Computed values

According to PBEsol+DMFT, Ba4NiSbO8 in P2/m has a largest paramagnetic-state d-shell local moment at long times of 1.052 Bohr magnetons and a largest instantaneous d-shell magnetic moment of 1.390 Bohr magnetons.